[HISS] CuV2F12, oxygen atom occupying a fluorine lattice site (site 6 of 6) in a sheet, 2.08% O-doped (remark: doubtful): ionization energy = 10.87 eV
[r²SCAN] monoclinic Sn2Ge5 (space group Cm): density of states within about 0.4 eV of the Fermi level = 0.062 states/eV per atom
[r²SCAN] hexagonal ZrNiGe (space group P63mc): lattice constant a = 4.091 Å, lattice constant c = 6.573 Å, density = 7.759 g/cm³, mean distance to the nearest neighbour = 2.501 Å, shortest distance between two atoms = 2.450 Å
[HISS] RhSn2 (space group I4/mcm): calculated band gap = 0.00 eV; vs experiment: band gap 0 eV (C16, a metal, no gap)
[GGA-PBEsol] WSnS3Te (space group Imm2), (010) surface, 8.7 Å film: ionization energy = 4.79 eV
[r²SCAN+D3(BJ)-ATM] BaPd2InGe (space group P4/nmm), (100) surface, 4.5 Å film: work function = 3.07 eV
[HSE06+D3(BJ)] Zr2Sn3Se10 (space group C2/m), neutral Zr interstitial, 30-atom cell, from the pure elements (remark: doubtful: it includes the strain energy of another functional's geometry): formation energy = -2.75 eV
[r²SCAN] orthorhombic Na2AuCoO4 (010) (space group Amm2), 5.4 Å thick film (remark: not the ground state): ionization energy = 4.17 eV
[r²SCAN] Nb2AlC MAX phase, magnesium atom occupying an aluminum lattice site, 12.5% Mg-doped: density of states within about 0.4 eV of the Fermi level = 0.355 states/eV per atom
[rVV10] triclinic ZnBi2F12 (space group P-1), sheet, 1-layer: ionization energy = 10.57 eV
[vdW-DF3-opt2] orthorhombic Ba2AuSe (001) (space group Cmcm), 11.8 Å thick film (remark: doubtful: it includes the strain energy of another functional's geometry): surface energy = 0.65 J/m²
[GGA-PBEsol] triclinic ZnGaAlSe3Te (space group P1), antimony atom occupying a tellurium lattice site, 1 out of 5: net spin moment of the cell = 1 μB, largest spin moment on one atom = 0.279 μB